optB88-vdW//r2SCAN+rVV10 run on a-Al2O3 with a surface OH coverage of 7.2 per nm², reaction [C2H5O]* + Mo(NtBu)2(NMe2)2 → NMe2* + [C2H5O]Mo(NtBu)2(NMe2) (Mo(NtBu)2(NMe2)2 = bis(tert-butylimido)bis(dimethylamido)molybdenum) at a full inhibitor layer of ethanol (bound by EtOH + OH* → C2H5O* + H2O; 5.4 per nm²), less one molecule per cell,, 1.11 nm² of surface per supercell (remark: not checked against measurements; one patch of a glass that a learned potential made; the slab has a lower form) finished: E(separated products) − E(separated reactants) = 0.39 eV
rev-vdW-DF2//r2SCAN+rVV10 run on bare CoSi2(111) with the surface stacking sequence Si/Co/Si, reaction SiMe3(NMe2) → C5H14NSi* + H* (by C-H scission; SiMe3(NMe2) = (dimethylamino)trimethylsilane), 1.10 nm² of surface per supercell (remark: not checked against measurements) finished: adsorbed-product state energy with respect to the isolated reactants = -0.80 eV